LaRuCu in Imma | r2SCAN meta-GGA | nearest neighbours (Cu–Cu): 2.55 Å | nearest neighbours (Ru–Ru): 2.67 Å | nearest neighbours (La–Ru): 3.05 Å